Computed values

Compound & System & Theory & Remark & Result \\
\hline
O dangling bond with one Si back-bond near the SiO2/Si0.75Ge0.25(110) interface, with the Si0.75Ge0.25 strained to Si & 5.7 Å into the amorphous SiO2 from interface 1, total charge 0, reaction: O-H + H′2 → O-H′ + HH′ & RPBE & one path at one site in one model; the same calculation in HSE06 missed its lab check & forward barrier 2.66 eV; reverse barrier 2.66 eV; reaction energy (final less initial state) 0.00 eV \\
germanium dangling bond back-bonded to three germanium atoms near the interface of GeO2 with Ge(001) & 0.9 Å into the Ge from interface 1, total charge 0, reaction: Ge-H + NH3 → Ge-NH2 + H2 & HSE06 hybrid DFT & one path at one site in one model; a route with other bond changes is lower; an end point may not be fully relaxed; not checked against measurements & forward barrier 1.88 eV; reverse barrier 1.66 eV \\
an As dangling bond (backed by one Al, one Ga and one In) near the interface of Al2O3 on As-terminated In0.5Ga0.5As(001) & 1.0 Å into the In0.5Ga0.5As from interface 2, the lower As-terminated (001) face of In0.5Ga0.5As against Al2O3, total charge 0, reaction: As• + H2O → As-OH + H & r²SCAN+rVV10 & one path at one site in one model; a route with other bond changes is lower; the released atom ends up bonded, not free; an end point may not be fully relaxed; more than one step, with one saddle converged; the path dips below its start; HSE06 and r2SCAN have different tops; not checked against measurements & forward barrier 1.65 eV \\
near-interface V_O, amorphous Al2O3 on 1L WSe2 & 5.8 Å into the amorphous Al2O3 from interface 1, total charge +1, reaction: H in the O vacancy → the vacancy + H on a nearby anion & HSE06+D3(BJ) & one path at one site in one model; not checked against measurements & forward barrier 2.78 eV; reverse barrier 0.13 eV; reaction energy (final less initial state) 2.66 eV \\
O vacancy near the SiO2/Si(001) interface (model 3) & 5.7 Å into the amorphous SiO2 from interface 1, total charge 0, reaction: Si-Si + H2O → Si-OH + H-Si & HSE06 hybrid DFT & one path at one site in one model; not checked against measurements & forward barrier 1.24 eV; reverse barrier 3.11 eV; reaction energy (final less initial state) -1.87 eV \\
In DB (neighbors: 2 P, 1 O) near the Al2O3/InP(001) interface (In-terminated InP) & 0.4 Å into the InP from interface 2, the lower cation-terminated (001) face of InP against Al2O3, total charge 0, reaction: In-H + H2O → In-OH + H2 & HISS & one path at one site in one model; an end point may not be fully relaxed; not checked against measurements & forward barrier 0.95 eV; reverse barrier 1.25 eV; reaction energy (final less initial state) -0.30 eV \\
O vacancy near the interface of a SiO2 layer on the polar faces of Al0.25Ga0.75N & 1.1 Å into the amorphous SiO2 from interface 2, the N face, (000-1), of Al0.25Ga0.75N against SiO2, total charge 0, reaction: Si-Si + H2 → Si-H + H-Si & HSE06 hybrid DFT & one path at one site in one model; not checked against measurements & forward barrier 2.49 eV; reverse barrier 1.84 eV; reaction energy (final less initial state) 0.65 eV \\
unsaturated three-coordinated C with three C back-bonds close to the interface of SiO2 on diamond(111) & 0.7 Å into the diamond from interface 2, total charge 0, reaction: C• + H2 → C-H + H & LC-ωPBE & one path at one site in one model; not checked against measurements & forward barrier 0.54 eV; reverse barrier 0.69 eV; reaction energy (final less initial state) -0.14 eV \\
oxygen vacancy (V_O) in the vicinity of the HfSiO4/Si(001) interface & 7.1 Å into the amorphous HfSiO4 from interface 1, the upper (001) face of Si against HfSiO4, total charge 0, reaction: the O vacancy + H2 → 2 H on its cations & r2SCAN meta-GGA & one path at one site in one model; not checked against measurements & forward barrier 0.64 eV; reverse barrier 1.14 eV; reaction energy (final less initial state) -0.49 eV \\
a regular Si-N bond near the interface of Si3N4 on Si(001) & 1.7 Å into the amorphous Si3N4 from interface 2, total charge 0, reaction: among the atoms of Si-N + H2, a step that breaks H-H and forms Si-H and N-H & HISS & one path at one site in one model; a more direct path may be much lower; not checked against measurements & forward barrier 2.61 eV; reverse barrier 1.19 eV \\
normal Si–O bond near the SiO2/GaN interface on the (1-100) face & 1.3 Å into the amorphous SiO2 from interface 1, total charge 0, reaction: among the atoms of Si-O + a free H atom, a step that forms O-H & HISS & one path at one site in one model; a more direct path may be much lower; not checked against measurements & forward barrier 1.39 eV \\
missing N atom near the interface of an Al2O3 film on Al0.25Ga0.75N(0001) & 6.1 Å into the Al0.25Ga0.75N from interface 2, the N face, (000-1), of Al0.25Ga0.75N against Al2O3, total charge +1, reaction: the N vacancy + H2 → 2 H on its cations & HSE06 hybrid DFT & one path at one site in one model; the H2 is bound to the site; the start is hardly a minimum; more than one step, with one saddle converged; not checked against measurements & forward barrier 0.02 eV \\